{"formula": "SnMoSSe3", "sg": "Pm", "xc": "rVV10", "mean atomic volume [Å³/atom]": 24.3}
{"formula": "TiNi4Al5", "sg": "P4/mmm", "xc": "PBEsol", "mean atomic volume [Å³/atom]": 12.5}
{"formula": "PdAu2Zn2", "sg": "R-3m", "xc": "PBEsol", "mean atomic volume [Å³/atom]": 15.1}
{"formula": "In3CuAl3Ge2", "sg": "P-62m", "xc": "HSE06", "mean atomic volume [Å³/atom]": 19.5}
{"formula": "Ga2AlN3", "sg": "Cm", "case": "Cm order with 44% unlike pairs", "xc": "r2SCAN", "mean atomic volume [Å³/atom]": 11.1}
{"formula": "MgAgZn2Te4", "sg": "Ama2", "xc": "PBEsol", "mean atomic volume [Å³/atom]": 29.7}
{"formula": "Ir3B2", "sg": "Imma", "case": "-0.5% strain applied along the [001] axis", "xc": "r2SCAN", "mean atomic volume [Å³/atom]": 11.8}
{"formula": "Ca3Cr2O7", "sg": "I4/mmm", "xc": "PBEsol", "remark": "not the ground state", "mean atomic volume [Å³/atom]": 11.0}